DFT results

rhombohedral Ga$_{2}$PTe (#160) by r²SCAN+rVV10 -> magnetic moment per atom 0.00 μB/atom
HgS2O7 (C2/c) by HSE06+D3 -> magnetic moment per atom 0.00 μB/atom
rhombohedral Ni$_{5}$Mn$_{4}$Sb$_{4}$ (#160) by r²SCAN -> magnetic moment per atom 1.28 μB/atom
trigonal ScGd$_{2}$C$_{2}$I (#164) by r²SCAN (remark: the magnetic order is undecided) -> magnetic moment per atom 0.00 μB/atom
cubic Ba$_{3}$NPo (#221) by r²SCAN+rVV10 -> magnetic moment per atom 0.00 μB/atom
orthorhombic AlScBa$_{2}$Po$_{5}$ (#36) by r²SCAN -> magnetic moment per atom 0.00 μB/atom
trigonal CdBiSbO$_{6}$ (#149) by r²SCAN -> magnetic moment per atom 0.00 μB/atom
rhombohedral Ba$_{3}$O$_{5}$H$_{4}$ (#166) by vdW-DF-cx -> magnetic moment per atom 0.00 μB/atom
Te2I (P21/m) by r²SCAN+rVV10 -> magnetic moment per atom 0.00 μB/atom
ZnK3F5 (P4/mmm) by r²SCAN -> magnetic moment per atom 0.00 μB/atom
MgZn5N4 (C2) by r²SCAN -> magnetic moment per atom 0.00 μB/atom
HgAl2S4 (I-4) by r²SCAN -> magnetic moment per atom 0.00 μB/atom
monoclinic Ta$_{2}$SiO$_{7}$ (#5) by r²SCAN+rVV10 -> magnetic moment per atom 0.00 μB/atom
tetragonal InRbBr$_{2}$ (#141) by r²SCAN+rVV10 -> magnetic moment per atom 0.00 μB/atom
triclinic V$_{6}$PbS$_{8}$ (#1) by r²SCAN -> magnetic moment per atom 0.00 μB/atom
orthorhombic ScCs$_{3}$As$_{2}$ (#72) by r²SCAN+rVV10 -> magnetic moment per atom 0.00 μB/atom